Na2ZnGeS3Te in Cm by r²SCAN => average Na-site bond length (5 nearest neighbors) 2.958 angstrom
Na<sub>2</sub>TeBr<sub>4</sub>I<sub>2</sub> in C2/m by r²SCAN => average Na-site bond length (5 nearest neighbors) 3.074 angstrom